First-principles data

When K3Na3H2Te2 (R-3m) is calculated with r²SCAN, the net spin moment is 0.00 μB/atom.